Calculated properties

Compound; Space group; Case; Method; Result
MgCdSTe; R3m; +2% biaxial strain in the (0001) plane; MS1; "E_strained − E_unstrained 5.693 meV per atom; average in-plane stress (σ_xx + σ_yy)/2 (tensile > 0) 1.644 GPa"
rhombohedral Bi2Te3; R-3m; -3% uniaxial strain along [11-20]; r²SCAN+D3(BJ); "E_strained − E_unstrained 5.292 meV per atom; uniaxial stress (tension positive) -1.637 GPa"
ZnGaInO4; R3m, no. 160; under uniaxial strain of -4.5% in the [11-20] direction; r²SCAN; "E_strained − E_unstrained 13.48 meV per atom; uniaxial stress (tension positive) -8.381 GPa"
GaRhFeZr; F-43m, no. 216; under biaxial strain of +1.5% in the (001) plane, other dimensions fixed; HSE06; "E_strained − E_unstrained 8.882 meV per atom; average in-plane stress (σ_xx + σ_yy)/2 (tensile > 0) 6.310 GPa"
post-perovskite MgGeO3; Cmcm, no. 63; under biaxial strain of +1% in the (100) plane; TPSS; "E_strained − E_unstrained 2.229 meV per atom; average in-plane stress (σ_xx + σ_yy)/2 (tensile > 0) 4.201 GPa"
AlBN2; P-4m2; -4.5% uniaxial strain along [100], other dimensions held; r²SCAN; "E_strained − E_unstrained 34.48 meV per atom; uniaxial stress (tension positive) -31.58 GPa"
NaLiAu2F8; C2/m; +1.2% biaxial strain in the (001) plane; r²SCAN; "E_strained − E_unstrained 0.940 meV per atom; average in-plane stress (σ_xx + σ_yy)/2 (tensile > 0) 0.848 GPa"
MgGeN2; R3m, no. 160; +1% axial strain along [0001] at fixed cross-section; PBEsol; "E_strained − E_unstrained 1.059 meV per atom; uniaxial stress (tension positive) 2.913 GPa"
Pd2MgCa2; Immm, no. 71; under biaxial strain of +0.8% in the (001) plane; PET-OMAD-S (machine-learned potential); "E_strained − E_unstrained 1.046 meV per atom; average in-plane stress (σ_xx + σ_yy)/2 (tensile > 0) 0.940 GPa"
mohite (SnCu2S3); -; under uniaxial strain of -1% in the [001] direction; MACE-MPA-0+D3(BJ) (machine-learned potential); "E_strained − E_unstrained 0.346 meV per atom; uniaxial stress (tension positive) -0.566 GPa"
K4RbCsTe2H2; I4/mmm, no. 139; -4.5% axial strain along [110] at fixed cross-section; PBEsol; "E_strained − E_unstrained 7.367 meV per atom; uniaxial stress (tension positive) -1.713 GPa"
TlRb2I3; Immm, no. 71; under biaxial strain of +1.5% in the (001) plane; r²SCAN; "E_strained − E_unstrained 1.385 meV per atom; average in-plane stress (σ_xx + σ_yy)/2 (tensile > 0) 0.298 GPa"
SrKCO3F; P-6m2, no. 187; under biaxial strain of -3% in the (0001) plane; PBEsol; "E_strained − E_unstrained 13.19 meV per atom; average in-plane stress (σ_xx + σ_yy)/2 (tensile > 0) -4.418 GPa"
monoclinic Mo2HfO8; C2/c, no. 15; under biaxial strain of -2% in the (001) plane; PBEsol; "E_strained − E_unstrained 6.849 meV per atom; average in-plane stress (σ_xx + σ_yy)/2 (tensile > 0) -4.447 GPa"
B20 CoSi; P2_13, no. 198; +3% axial strain along [111] at fixed cross-section; WC; "E_strained − E_unstrained 10.94 meV per atom; uniaxial stress (tension positive) 10.86 GPa"
GaIn2AsPSb; Cm, no. 8; applied [100]–[010] shear of +2.25%; SOGGA; "E_strained − E_unstrained 0.959 meV per atom; shearing stress (τ) 0.508 GPa"